Calculated properties

| Formula | Space group | System | Method | Result |
|---|---|---|---|---|
| tetragonal Ga4BP5 | I-4 | at the lattice parameters of Ga4BAs5 | HSE06 hybrid DFT | theoretical electronic band gap 2.18 eV |
| trigonal NbWTiC3 | P3m1 | - | HISS | lowest zone-center optical phonon frequency (negative if imaginary) 107.0 cm⁻¹ |
| trigonal Nb5TaS6 | P-31m | (0001)-plane biaxial strain: +2% | LDA (VWN) | theoretical electronic band gap 0.00 eV |
| rhombohedral Mg3LiGe8 | R-3m | - | AM05 | V/N 20.5 Å^3/atom |